Q: What does HSE give for Al on Hf's site in monoclinic HfO2 (space group P21/c) (charge +1, spin 1, about C1 symmetry, nucleus: O with 1 Al at 1.99 Å and 3 Hf at 2.20 to 2.55 Å, 3.07 Å from the atom with the most spin) (remark: a lower, rearranged state exists)?
A: The isotropic ¹⁷O hyperfine coupling a is -7.84 MHz, the axial ¹⁷O hyperfine coupling b (A∥ = a + 2b) is -7.04 MHz, the quadrupole coupling eQVzz/h of ¹⁷O is -1.99 MHz, the field-gradient asymmetry η is 0.81, the net spin on the atom (in its Voronoi cell) is 0.084 electrons and the net s spin on the atom (in its PAW sphere) is 0.003 electrons.

Task: estimate the HSE result for a vacancy of O next to interstitial H in α-quartz SiO2 (space group P3221) (charge 0, spin 1/2, about C1 symmetry, nucleus: O with 2 Si at 1.61 to 1.62 Å, 1.62 Å from the atom with the most spin) (remark: this charge is never the stable one).
Answer: isotropic ¹⁷O hyperfine coupling a -64.8 MHz, axial ¹⁷O hyperfine coupling b (A∥ = a + 2b) -12.9 MHz, quadrupole coupling eQVzz/h of ¹⁷O -4.99 MHz, field-gradient asymmetry η 0.35, net spin on the atom (in its Voronoi cell) 0.080 electrons and net s spin on the atom (in its PAW sphere) 0.007 electrons